Computed values

| compound | symmetry | system | method | remark | result | experiment |
|---|---|---|---|---|---|---|
| BaAg2SiSe2Te2 | Fmm2 | - | PBEsol+D3 | - | computed smallest direct gap 0.614 eV | - |
| ZnGeAs2 | Fdd2 | - | TASK | - | computed band gap 1.1 eV | ZnGeAs2 (I-42d): band gap 1.15 eV |
| AlSb | - | - | PBEsol+D3(BJ) | - | computed band gap 1.2 eV | band gap 1.6 eV (300 K) |
| NaInGeS4 | I-4 | - | PET-OMAD-S+D3(BJ) (machine-learned potential) | - | volume 25 Å³/atom | - |
| C18H10O4 | P-1 | - | r²SCAN+D3(BJ)-ATM | doubtful | hole mass (harmonic mean over directions) 0.935 m_e | - |
| BaCaF2 | R-3m | - | PET-MAD-S 1.6 (machine-learned potential) | - | bulk modulus 41 GPa | - |
| UV2 | Fd-3m | +4.5% uniaxial strain along [001], other dimensions held | MACE-MPA-0 (machine-learned potential) | - | lowest optical phonon at the zone centre (negative if imaginary) 46.32 cm⁻¹ | - |
| InGa6As6Sb | R3m | at 2 gigapascals | SOGGA | - | volume 23 Å³/atom | - |